Computed values

GaAl5AsP5 (Pmm2, orthorhombic), neutral P on the Al site (next to 4 P), 24-atom cell / DFT (PBE) / mean outward shift of the defect site's first shell of neighbours: 0.034 Å / largest shift of a host atom: 0.054 Å
Rb2K3Ba3 (Pmma), neutral Ba-on-K antisite (next to 3 Ba, 7 K and 4 Rb), 32-atom cell / DFT (PBEsol) / mean outward shift of the defect site's first shell of neighbours: -0.009 Å / largest shift of a host atom: 0.672 Å
GeSb2Se4 (R3m, rhombohedral), neutral Sb vacancy (site 2 of 2), 28-atom cell / rev-vdW-DF2 / mean outward shift of the defect site's first shell of neighbours: -0.011 Å / largest shift of a host atom: 0.388 Å
InGa5N6 (Cm, monoclinic), neutral In on the Ga site (site 5 of 5), 36-atom cell / DFT (PBEsol) / mean outward shift of the defect site's first shell of neighbours: 0.154 Å / largest shift of a host atom: 0.173 Å
Ge5Sn (P3m1, trigonal), neutral Ge vacancy (site 3 of 5), 24-atom cell / DFT (PBEsol) / mean outward shift of the defect site's first shell of neighbours: -0.457 Å / largest shift of a host atom: 1.080 Å
BaPbNb2O6 (P4/mmm, tetragonal), neutral O vacancy (site 2 of 2), 30-atom cell / DFT (PBE) / mean outward shift of the defect site's first shell of neighbours: 0.026 Å / largest shift of a host atom: 0.494 Å
C3Si3N8 (Pm, monoclinic), neutral N vacancy (site 4 of 8), 42-atom cell / DFT (PBEsol) / mean outward shift of the defect site's first shell of neighbours: 0.225 Å / largest shift of a host atom: 0.264 Å
HP3-silicon disulfide, neutral Si on the S site, 24-atom cell / DFT (PBEsol) / mean outward shift of the defect site's first shell of neighbours: -0.012 Å / largest shift of a host atom: 0.190 Å
InAl2P3 (P3m1, trigonal), neutral Al vacancy (site 2 of 2), 24-atom cell / DFT (PBE) / mean outward shift of the defect site's first shell of neighbours: 0.064 Å / largest shift of a host atom: 0.115 Å
Ba2TiO4 (barium orthotitanate) (I4/mmm, tetragonal), neutral O vacancy (next to 2 Ti), 35-atom cell / DFT (PBEsol) / mean outward shift of the defect site's first shell of neighbours: 0.142 Å / largest shift of a host atom: 0.142 Å
SnSi5C4Ge2 (P1, triclinic), neutral Sn on the Si site (site 1 of 5), 24-atom cell / DFT (PBEsol) / mean outward shift of the defect site's first shell of neighbours: 0.207 Å / largest shift of a host atom: 0.287 Å
B2NP (Cm, monoclinic), neutral B vacancy (site 6 of 6), 24-atom cell / DFT (PBEsol) (remark: doubtful: the result may have an error that comes from the set-up or the analysis) / mean outward shift of the defect site's first shell of neighbours: 0.250 Å
ordered Ga0.5Al0.5P (P-4m2, tetragonal), neutral P vacancy, 32-atom cell / DFT (PBE) / mean outward shift of the defect site's first shell of neighbours: -0.186 Å / largest shift of a host atom: 0.255 Å
AuCrO2 (R-3m), neutral O vacancy, 28-atom cell / DFT (PBE) / mean outward shift of the defect site's first shell of neighbours: -0.245 Å / largest shift of a host atom: 0.957 Å
ordered Ba0.5Ca0.5Al2 (Pmmm, orthorhombic), neutral Al on the Ca site, 24-atom cell / DFT (PBE) / mean outward shift of the defect site's first shell of neighbours: 0.242 Å / largest shift of a host atom: 0.866 Å
rock-salt tantalum monocarbide, neutral C vacancy, 32-atom cell / DFT (PBE) / mean outward shift of the defect site's first shell of neighbours: 0.046 Å / largest shift of a host atom: 0.046 Å
LaYO3 (lanthanum yttrium oxide) (Cm, monoclinic), neutral La vacancy, under +4.5% of biaxial strain in the (10-10) plane, 30-atom cell / DFT (PBE) / mean outward shift of the defect site's first shell of neighbours: 0.387 Å / largest shift of a host atom: 0.696 Å
SnSi7 (P-43m), neutral Sn-on-Si antisite (next to 4 Si), 32-atom cell / DFT (PBE) / mean outward shift of the defect site's first shell of neighbours: 0.183 Å / largest shift of a host atom: 0.183 Å
In3GaTeSe3 (P3m1, trigonal), neutral Se vacancy (site 3 of 3), 32-atom cell / PBE+D3(BJ) / mean outward shift of the defect site's first shell of neighbours: -0.288 Å / largest shift of a host atom: 0.294 Å
RbKBrI (R3m, rhombohedral), neutral Rb on the K site, 28-atom cell / DFT-LDA / mean outward shift of the defect site's first shell of neighbours: 0.080 Å / largest shift of a host atom: 0.086 Å
palmierite-type Sr3P2O8, neutral P vacancy, 52-atom cell / r2SCAN meta-GGA / mean outward shift of the defect site's first shell of neighbours: -0.329 Å / largest shift of a host atom: 1.734 Å
Mg4SnSi3N8 (C2, monoclinic), neutral Mg on the Si site (site 2 of 2), 32-atom cell / DFT (PBE) / mean outward shift of the defect site's first shell of neighbours: 0.275 Å / largest shift of a host atom: 0.313 Å
ZrTa2C3 (P-3m1, trigonal), neutral Ta vacancy, 24-atom cell / DFT (PBEsol) / mean outward shift of the defect site's first shell of neighbours: 0.059 Å / largest shift of a host atom: 0.068 Å
Co3NiGeSi3 (R3), neutral Ge vacancy, 32-atom cell / DFT (PBEsol) / mean outward shift of the defect site's first shell of neighbours: -0.042 Å / largest shift of a host atom: 0.144 Å